Calculated properties

When Ga on Si's site next to a vacancy of C in 4H-SiC [P63mc] (on the hexagonal site of Si and the quasi-cubic site of C, net spin 0 μB at charge +1 and 1 μB at charge 0) is calculated with DD-r2SCAN (remark: such values missed their lab check), the E(q = +1, Req of q = 0) − E(q = +1, Req of q = +1) is 0.52 eV, the Huang–Rhys factor in charge state +1, starting from the geometry of charge state 0 is 11, the effective phonon frequency ħΩ for charge state +1 in the +1/0 configuration coordinate diagram is 43 meV, the E(q = 0, Req of q = +1) − E(q = 0, Req of q = 0) is 0.48 eV, the Huang–Rhys factor in charge state 0, starting from the geometry of charge state +1 is 10 and the effective phonon frequency ħΩ for charge state 0 in the +1/0 configuration coordinate diagram is 41 meV. We ran optB88-vdW//rev-vdW-DF2 on *CH2CHCH2O + *O → *CH2CHCHO + *OH on Ru(0001) (remark: the same calculation in rev-vdW-DF2 missed its lab check) and found that its activation energy relative to the separately adsorbed reactants is 1.67 eV. We ran DFT-PBEsol on wurtzite-type GaN with boron substituted on 4.17% of the cation sites ((0001) epitaxial film, biaxial strain of -3%, alloy modelled by one Ga46B2N48 SQS, spatially uniform P reversal passing through hexagonal BN-like layers) (remark: not checked against measurements) and found that its polarization switching barrier is 610.4 meV per formula unit and its energy difference between the reversed and initial states at fixed dopant positions is 0.0 meV per formula unit. We ran r2SCAN+rVV10 on free-standing defect-free graphene with one Ag adatom, at 4% biaxial tensile strain (adatom binding site, substrate supercell of 72 atoms) and found that its work function Φ from the vacuum level on the atom's side is 4.43 eV. We ran rev-vdW-DF2 on the surface reaction Si2H6(ads) + Cl(ads) → SiH3SiH2(ads) + HCl(ads) on the Si-terminated (011) surface of MnP-type RhSi (lattice parameters b < a < c) (remark: not checked against measurements; an adsorbate has partly split) and found that its energy of reaction with all species adsorbed separately is 0.22 eV. We ran HSE06 + a hydrogenic model with r2SCAN's band mass on interstitial Cu in cubic InAs [F-43m] (remark: a lower state may be missing; spin-orbit coupling matters here, and is left out; less sure for a partly filled d or f shell; this method missed its lab check) and found that its (+1/0) thermodynamic transition level above the valence band edge is 0.43 eV and its donor ionization energy (+1/0) is 0.00 eV. We ran ωB97M-V//ωB97X-D3(BJ) on SiClBr⁻ formation by gas-phase elimination of atomic Cl from SiCl2Br⁻ (remark: not checked against measurements) and found that its dissociation energy at 0 K is 4.61 eV. We ran B2GP-PLYP-D3(BJ)//ωB97X-D3(BJ) on cleavage of the CrI2–I bond in gas-phase CrI3 (remark: not checked against measurements; includes a large, rough spin-orbit shift; spin-contaminated) and found that its bond dissociation energy (BDE) at 0 K is 1.78 eV. We ran HSE06-D3//r2SCAN+rVV10 on pyridine adsorbed on bare monoclinic HfO2(-111) (coverage 0.76 per nm², intact) and found that its ΔE_ads (negative means binding) is -1.56 eV. We ran harmonic transition-state theory on r2SCAN+rVV10//rev-vdW-DF2 on Si(CH3)2(CHCH2)* dissociation into Si(CH3)2* and CH2CH* on Cu(111) (remark: the same calculation in rev-vdW-DF2 missed its lab check on barriers) and found that its 200 °C forward rate constant, log10(k/s⁻¹) is 4.3, its 300 °C forward rate constant, log10(k/s⁻¹) is 5.8, its 400 °C forward rate constant, log10(k/s⁻¹) is 7.0 and its log10 of the reverse rate constant in s⁻¹ at 300 °C, per site at unit coverages is 11.8. We ran DFT (r2SCAN) on an O vacancy near the interface of a HfO2 and SiO2 bilayer on Si(110), HfO2 outermost (site bound to 3 Hf in a-HfO2, 4.8 Å away from interface 2, the first between SiO2 and HfO2) (remark: one site in one model; one charge is only metastable; not converged with the cell's size; a lower structure may be missing; the same calculation in HSE06 missed its lab check) and found that its thermodynamic charge-state transition energy (+2/+1) from the top of the silicon valence band is 0.88 eV. We ran ωB97M(2)//PBE0-D3(BJ) on the gas-phase reaction Ru(Me-amd)2(CO)2 + NH3 → Ru(NH2)(Me-amd)(CO)2 + HMe-amd (Me-amd: N,N'-dimethylacetamidinato) (remark: not checked against measurements) and found that its ΔH_rxn at 298 K is 130.5 kJ mol⁻¹. We ran PBEsol on HSE06 geometries on P incorporated on the Si sublattice paired with B incorporated on the Si sublattice in beta-Si3N4 (charge -1, spin 1/2, about C1 symmetry, nucleus: Si with 4 N at 1.75 to 1.79 Å, 2.52 Å from the atom with the most spin) (remark: this charge is never the stable one; the isotropic part lacks core polarization) and found that its isotropic HFCC of ²⁹Si is -11.8 MHz and its anisotropic HF interaction constant b for ²⁹Si (defined by A∥ = a + 2b) is -10.9 MHz. We ran rev-vdW-DF2 on Ta(CH3)Cl2 adsorbed on Si-terminated TaSi2(10-12) (remark: this method missed its lab check; the surface itself rearranges) and found that its formation energy w.r.t. Ta(s) + CH4(g) + HCl(g) + H2(g) is -2.54 eV. When H adsorbed on free-standing single-layer 2H-MoS2 is calculated with hybrid DFT (HSE06), the favored charge state with the Fermi energy at the gap centre is 1 e, the upper limit of the stable charge-state range is 1 e and the minimum stable charge state is -1 e. We ran DFT (r2SCAN) on the coherent (111) twin boundary in cubic GaAs [F-43m] (rotation-type twin, boundary-to-boundary separation 36 Å) (remark: not checked against measurements; a shift away from the gap comes only from the repetition) and found that its calculated band-gap shrinkage is 0.003 eV, its VBM shift relative to the perfect crystal is 0.012 eV and its CBM shift relative to the perfect crystal is 0.008 eV.